AM05 run on Zn2CdRbKSe4 (No. 8) finished: mean electron mass = 0.19 m_e
DFT (r2SCAN) run on CaCdCu4O6 (Pmm2) finished: lattice constant a = 4.039 Å, lattice constant b = 10.02 Å, lattice constant c = 3.554 Å, density = 5.806 g/cm³, longest distance from Cu to its first shell of neighbours = 2.023 Å